First-principles data

| formula | space group | system | functional | remark | result |
|---|---|---|---|---|---|
| majindeite (Mg<sub>2</sub>Mo<sub>3</sub>O<sub>8</sub>) | - | Mg diffusion via vacancies, ion charge: 2, path: the easiest | HSE06 on a learned potential's paths | - | migration barrier 1.08 eV |
| aluminum arsenide | - | Si<sub>i</sub> diffusion, doubly positive | r2SCAN | At the highest saddle the closed shell isn't the lowest electronic state | migration barrier (in all three dimensions) 1.45 eV |
| aluminium oxide | C2/m, no. 12 | Zr<sub>i</sub> diffusion, θ-phase, net charge +4 | HSE06 | r2SCAN's barrier changed by +0.51 eV from the smaller supercell to the larger, so it may not be converged in the cell's size; In r2SCAN a form with the displaced host atom further from the guest, or the host further rearranged, lies up to 0.3 eV below the lowest compact form | migration barrier (along [0 1 0]) 1.96 eV |
| titania | I4<sub>1</sub>/amd, no. 141 | Ru<sub>i</sub> diffusion, anatase, net charge +4, unpaired electrons: 2 | HSE06 | - | migration barrier (in all three dimensions) 1.57 eV |